At the HSE level, Cd6 Pb2 S7 Se1 in P3m1 shows a theoretical band gap of 1.9 eV.